DFT results

Th₂SiGeO₈ (space group I4̄m2); DFT (PBEsol); electron effective mass m* 0.67 m0
Zn₆SeSTe₄ (space group C222); GLLB-SC; electron effective mass m* 0.11 m0
GeHf2O6 (space group C222); DFT (PBEsol); electron effective mass m* 0.65 m0
KAgBr₂ (space group P3̄m1); DFT (PBE); electron effective mass m* 0.30 m0
Al₅InP₃As₃ (space group Cm); DFT (PBEsol) (remark: doubtful); electron effective mass m* 0.32 m0
As2Se3, sheet; DFT (PBEsol); electron effective mass m* 0.90 m0
AsI3 (space group R-3); LDA (VWN); electron effective mass m* 0.45 m0
Na₂VBiO₆ (space group R3); revPBE (remark: doubtful); electron effective mass m* 0.57 m0
Zn3Tl3AlGa2O12 (space group Cm); DFT (PBE); electron effective mass m* 0.15 m0
ZnCdSn₂O₆ (space group Cm); PBE+D3; electron effective mass m* 0.16 m0
NaBaPbReO₆ (space group F4̄3m); WC; electron effective mass m* 0.84 m0
Cd₂Zn₄S₃Se₃ (space group Cm); r2SCAN meta-GGA; electron effective mass m* 0.15 m0